{"formula": "IrSi", "sg": "Pnma", "case": "bound I–vacancy pair, with the vacancy on the Ir site,, I with 6 Si and 4 Ir neighbors", "xc": "r2SCAN meta-GGA", "remark": "not checked against measurements; the lowest interstitial has a host atom off its site, which may take a high barrier to reach; the small cell strains the interstitial, raising its energy", "ZPE-uncorrected E_bind(I_i–vacancy) with attraction taken as positive [eV]": 2.06, "Eb of interstitial I to the vacancy (with ZPE, Eb > 0 for attraction) [eV]": 2.06}